DFT results

Q: What does HSE06 give for the (10-10) As3Ca2Pd6 surface (P-62m) (film 12.6 angstroms in thickness)?
A: The mean density of states in a window of roughly ±0.2 eV centred on E_F is 0.182 states/eV per atom.